Computed values

Formula, Space group, Theory, Lattice constant a [Å], Lattice constant b [Å], Lattice constant c [Å]
MgZn5SSe5, Cm, DFT (r2SCAN), 17.45, 4.002, 8.026